crystal; space group; case; theory; result
In(001) slab; I4/mmm; 6.9 Å film; DFT-PBE; "average distance from each atom to its closest neighbor 3.362 angstrom; slab thickness between the outermost nuclei 4.599 angstrom"
CoFe; Pm-3m; (110) surface, 9.9 Å film; DFT-PBEsol; magnetic moment 2.21 μ_B/atom
ZrTa5C6; P-3m1; substitutional S impurity at the C site (S_C) (site 1 of 3), 1 in 24; DFT-PBEsol; substitutional energy 1.18 eV
MoSeTe; P-3m1; under +1.2% of biaxial strain in the (0001) plane (on the ordered crystal's own axes); PBE0@PBE; "calculated largest energy gap near the Fermi level 1.531 eV; calculated HOMO-LUMO gap 1.531 eV"